## Ni2PtPdIr4Si8 (space group Cm, no. 8)
DFT-PBE results
mean bond length at the Pt site for 10-fold coordination: 2.648 Å
mean bond length at the Pd site for 10-fold coordination: 2.645 Å